Calculated properties

Calculations on Au8SF6 in R-3, #148 with DFT-r2SCAN yield a lowest optical phonon at the zone centre (negative if imaginary) of 16.45 cm⁻¹.

Calculations on hafnium zirconium tin sulfide (HfZrSnS6) in R3, #146 (under 2 GPa pressure) with rVV10 yield a lowest optical phonon at the zone centre (negative if imaginary) of 44.48 cm⁻¹.